SrPbCu4O6 in C2/m; DFT-LDA (remark: doubtful: the cell and its end members may not have kept one structure); enthalpy of mixing ΔH_mix from the Cmmm end members SrCu2O3 and PbCu2O3 -3.898 meV per atom